Calculated properties

* monoclinic Hf₀.₅Zr₀.₅O₂, space group P21/c, doped with potassium (6.25% of cation sites) and containing 4.69% compensating oxygen vacancies, zero stress, one Hf₁₅Zr₁₅K₂O₆₁ special quasirandom structure (SQS): DFT (PBEsol) (remark: not checked against measurements) minimum pseudocubic lattice parameter 5.111 Å, length of the middle pseudocubic axis 5.213 Å, long-axis lattice parameter of the pseudocubic cell 5.308 Å
* As vacancy near the pseudomorphic In₀.₅Ga₀.₅P/GaAs(001) interface, 7.7-Å depth into GaAs relative to interface 1, bonded to 4 Ga atoms: HISS (remark: one site in one model; the same calculation in HSE06 missed its lab check) effective correlation energy U_eff at charge state +2 -0.20 eV, effective correlation energy U_eff at charge state +1 0.93 eV, effective correlation energy U_eff at charge state 0 -0.07 eV
* alpha-aluminum(III) oxide [R-3c], H interstitial complexed with an Y-for-Al substitution (Hᵢ–Y_{Al}), charge state +1: r2SCAN meta-GGA (remark: such values missed their lab check) O 1s XPS binding energy shift from the pristine host (initial-state approximation, one atom 2.8 Å away from the defect center) 0.15 eV, O 1s XPS binding energy shift from the pristine host (initial-state approximation, one atom 2.9 Å away from the defect center) 0.55 eV, initial-state O 1s BE shift vs. pristine bulk (one atom at 3.4 Å from the defect center, lower-valued of 2 distinct environments there) 0.10 eV, initial-state O 1s core-level shift (CLS, binding-energy scale) from pristine bulk for one atom in the shell 3.4 Å from the defect center, higher in value of the shell's 2 site classes 0.41 eV, O 1s XPS binding energy shift from the pristine host (initial-state approximation, one atom 3.5 Å away from the defect center) 0.45 eV, O 1s XPS binding energy shift from the pristine host (initial-state approximation, one atom 4.0 Å away from the defect center) 0.53 eV
* α-cristobalite SiO₂(101) with a single-silanol density of 4.9 nm⁻², reaction O-AlEt2* + H2O2 → O-AlEt(OOH)* + C2H6 (co-reactant's ligand exchange; following O-H* + AlEt3 → O-AlEt2* + C2H6; the grafted Al is bonded to one O and one OH of the surface), in-plane supercell area of 1.63 nm²: rev-vdW-DF2//r2SCAN+rVV10 (remark: not checked against measurements) E(separated products) − E(separated reactants) -1.43 eV, E(separated products) − E(separated reactants) at the best site found -1.82 eV, relative energy of the adsorbed product state before desorption (separated reactants = 0) -1.32 eV
* In-Zn-O in the amorphous phase (In:Zn at. ratio 1:1), O atom (neighbours Zn at 1.95 Å (which has 4 O), In at 2.07 Å (5 O), In at 2.13 Å (5 O); 3.56 Å from the defect) at an O vacancy (charge 0; the missing O was bonded to 1 In and 3 Zn; nearest metals In at 1.5 Å, Zn at 1.9 Å, Zn at 2.2 Å, Zn at 2.9 Å and Zn at 3.3 Å): r2SCAN meta-GGA (remark: not checked against measurements; a learned potential made the glass; with the core hole its sign may differ) initial-state chemical shift of the O 1s binding energy from its mean in the defect-free film -0.41 eV, initial-state O 1s core-level binding energy shift relative to the same atom in the defect-free structure -0.54 eV
* elementary step MoCl₅* → MoCl₄* + Cl* on the Si termination of tetragonal MoSi₂(112) at 5.6 nm⁻² I precoverage, in-plane cell area 1.24 nm²: r2SCAN+rVV10//rev-vdW-DF2 (remark: this method puts whole depositions too far uphill; the surface itself rearranges; the layer rearranges into a higher form than its reference, and a lower one may exist; the search may have missed a lower arrangement of the layer) ΔE_r (each adsorbed species calculated separately) -0.10 eV
* NH₃-mediated Al–O bond scission in the Al₂O₃ model cluster Al(OH)₂(H₂O)-OAl(OH)₂(H₂O) in water, 3 additional explicit water molecules, 1 M etchant, pathway in which the metal first binds the incoming group: ωB97M-V/SMD//B3LYP-D4 (remark: this method missed its lab check; includes the metal's uptake of water; the metal may hold too few waters; forms with a further bridge, which can be much lower, were left out) free energy of the product complex with respect to the isolated reactants at 25 °C -4.5 kJ mol⁻¹
* single platinum adatom on the silicon (100)-(2×1) surface with one chlorine atom bonded to every dimer atom: HSE06//r2SCAN+rVV10 (remark: the same calculation in r2SCAN+rVV10 missed its lab check on barriers; the adatom is metastable, as it's lower once it enters or rearranges the surface; it may sink or react before it hops) adatom migration barrier for hopping in the most favorable direction 0.343 eV, E_a for hopping along the second-fastest diffusion direction 0.979 eV
* unmodified AlN (10-10) surface, ordered monolayer of the sulfonic acid C12H26O3S (R-SO3H → RSO3* + H*, R = dodecyl, H* on a surface anion), 2.59 molecules/nm², 2 per cell: BEEF-vdW on rev-vdW-DF2 geometries (remark: not checked against measurements) average reaction energy per adsorbate (uncoated surface and gas as reference, negative = favourable) -5.44 eV
* unpassivated Cu₂O(111) surface, etch step *Cu + *OH + HBr(g) → *Cu-Br + H2O(g) (HBr turning OH into H2O; once the site has reacted with 1 HBr), simulation cell of 1.24 nm²: r2SCAN+rVV10 (remark: the surface is metastable, as it has a lower form) change in outward dipole moment per cell after the reaction step and removal of any gaseous product, relative to the surface before the step -0.09 e Å
* BN (boron nitride) [F-43m], diffusion of interstitial Co, path: the lowest for long-range travel, charge +1: DFT (PBEsol) (remark: not checked against measurements) migration energy barrier 1.33 eV
* 4H-carborundum, Si-on-C antisite defect complexed with a Mg-for-Si substitution (Si_{C}–Mg_{Si}), on the quasi-cubic site of C and the quasi-cubic site of Si, net spin 1 μB at charge -1 and 0 μB at charge -2: r2SCAN meta-GGA (remark: the pair isn't bound at some charges) configuration coordinate displacement ΔQ for the -1/-2 transition 0.76 amu^½ Å, max. atomic displacement, -1/-2 0.06 Å